WDy₂O₆ (space group C2/c, No. 15) by r2SCAN => density 8.84 g/cm³, energy above competing phases 14 meV/atom